First-principles data

* yttrium-doped wurtzite GaN (25% of cation sites), cell relaxed to zero stress, single Ga36Y12N48 SQS, all units switched together via the layered hexagonal phase: r2SCAN spontaneous polarisation along c, taken as half the switched charge 112.7 μC/cm²
* alpha-quartz silica, phosphorus dopant on a silicon site, M_tot = 1 μ_B at q = 0, M_tot = 0 μ_B at q = -1, metastable state at q = 0: HISS + one-dimensional multiphonon theory with HSE06 coupling (remark: one charge is never the lowest (negative U); one vibration describes it poorly; such values missed their lab check badly, and real capture can be far faster) σn(T = 300 K) for direct multiphonon capture of an electron at a defect of charge 0 3.1e-14 cm²
* diamond cubic silicon [Fd-3m], substitutional silver atom, charge 0, spin 1/2, about Cs symmetry, nucleus: Ag with 4 Si at 2.45 to 2.48 Å, part of the defect, 2.47 Å from the atom with the most spin: DD-PBE0 on HSE06 geometries (remark: transition-metal guests' couplings missed their lab check; not the lowest state that a search found; not HSE06's ground state; may be spin-contaminated; sensitive to the k-mesh; rough, as it's sensitive to the k-mesh) isotropic hyperfine coupling constant of ¹⁰⁷Ag 18.5 MHz, silver-107 anisotropic hyperfine interaction parameter b (with A∥ = a + 2b) 29.7 MHz
* rutile TiO2 with 1 La for Ti and 1 F for O in 8 formula units, lowest arrangement found, stress-free, space group P1, the ideal rutile cell's axes a ≤ b: r2SCAN+rVV10 (remark: not checked against measurements; the rutile cell is partly reconstructed) a 4.931 angstrom, unit-cell edge length b 4.949 angstrom, c-axis lattice constant 2.983 angstrom, V per formula unit 35.93 Å³, maximum angular distortion of the unit cell from 90° 9.2 deg
* 2H-aluminum nitride, rhenium dopant on an aluminum site: r2SCAN (remark: the spin is unsure) number of unpaired electrons in the +4 charge state 0.0, number of unpaired electrons in the +3 charge state 1, number of unpaired electrons in the +2 charge state 2, number of unpaired electrons in the +1 charge state 1, number of unpaired electrons in the 0 charge state 0.0, number of unpaired electrons in the -1 charge state 5
* elementary step CHC* → CH* + C* on Al-terminated θ-phase CuAl2(001): rev-vdW-DF2 r‡(C–C), breaking bond 2.09 angstrom, transition-state imaginary-mode wavenumber with immobile slab atoms, sign dropped 310 1/cm, Q_ads^TS (Bader, net) -3.61 e, ZPE correction to the forward barrier -0.06 eV
* OH-terminated amorphous TiO2 (4.1 OH nm⁻²), reaction O-H* + Ti(NMe2)4 → O-Ti(NMe2)3* + HNMe2 (Ti(NMe2)4 = tetrakis(dimethylamido)titanium) at a full inhibitor layer of (dimethylamino)trimethylsilane (bound by SiMe3(NMe2) + H* → SiC3H9* + C2H7N; 3.4 per nm²), less one molecule per cell,, 1.46 nm² supercell, gas pressure 10 Pa: transition-state theory on rev-vdW-DF2//r2SCAN+rVV10 (remark: not checked against measurements; one patch of a glass that a learned potential made; with estimated vibrations) log10(r_net / s⁻¹) per site at 150 °C, competing reactions neglected 4.0, log10(r_net / s⁻¹) per site at 250 °C, competing reactions neglected 2.7, log10(r_net / s⁻¹) per site at 350 °C, competing reactions neglected 1.6
* copper at a Σ13 (510)[001] symmetrical tilt grain boundary in body-centered cubic molybdenum, interstitial solute, areal density 3.95 nm⁻²: r2SCAN + Landauer transport (remark: this method missed its lab check on pure metals' clean boundaries; may not be converged) solute-induced increase in specific grain boundary resistance 0.124 fΩ m², resistance–area product (RA) 0.712 fΩ m², mean electron reflectance 46.8 %, G/A (Landauer) 0.6571 ×10¹⁵ S/m²